Simulation summary

* second transition state in the aqueous cleavage of the Si-N bond of Si(NH2)3-NHSi(OH)3 (a cluster model of silicon nitride) by water, 3 further explicit waters, in pure water, associative path; at this point: H transfer: ωB97M-V/SMD//B3LYP-D4 Wiberg bond index of the Si–N bond to the leaving group 0.51, central Si atomic charge (IAO) 1.75 e, IAO charge on the leaving N -1.06 e
* seventh intermediate in the aqueous cleavage of the Si-N bond of Si(OSiH3)(NH2)2-NHSiH3 (a cluster model of silicon oxynitride) by water (helped by H3PO4), 3 further explicit waters, etchant at 1 mol/L, associative path; at this point: adduct: ωB97M-V/SMD//B3LYP-D4 Wiberg bond index of the Si–N bond to the leaving group 0.44, central Si atomic charge (IAO) 1.79 e, IAO charge on the leaving N -0.94 e